First-principles data

single Nb atom adsorbed on Cu(100) | r2SCAN+rVV10 | energy change upon incorporation by exchange with a surface atom: -1.002 eV
single Co atom adsorbed on the Au(111) surface at a biaxial tensile strain of 1.5% | r2SCAN+rVV10 | energy change upon incorporation by exchange with a surface atom: -0.392 eV
isolated Co adatom on Ta(110) with 25% Mn in the top layer | DFT (PBEsol) (remark: the adatom is partly embedded, or the surface buckles under it; functionals disagree on its spin; the clean slab's structure differs between functionals; the added element's arrangement is assumed) | energy change upon incorporation by exchange with a surface atom: 0.033 eV